{"formula": "LaCoPdSb₂", "sg": "P4/nmm", "case": "(110) surface plane, 4.5 Å film", "xc": "vdW-DF2", "remark": "doubtful: it includes the strain energy of another functional's geometry", "surface energy [J/m2]": 0.5}
{"formula": "Ca₅Mg₄Y", "sg": "P4/mmm", "case": "(101) surface plane, 3.8 Å film", "xc": "HSE12s", "remark": "doubtful: it includes the strain energy of another functional's geometry", "surface energy [J/m2]": 0.7}